Within r2SCAN meta-GGA, Ba5In2Se8 in Fmm2 is found to have an enthalpy of formation of -1.78 eV atom⁻¹. Within r2SCAN+U, AsCu3O3 in #161 is found to have an enthalpy of formation of -0.79 eV atom⁻¹.